Task: estimate the r2SCAN+rVV10 result for trigonal SnGeS4 (P-3m1, no. 164).
Answer: electron effective mass 0.41 electron masses

Q: What does DFT-PBE give for orthorhombic Cd7SnS4Se4 (Cmmm, no. 65) (remark: doubtful: it includes the strain energy of another functional's geometry)?
A: The formation energy is -0.5 eV per atom.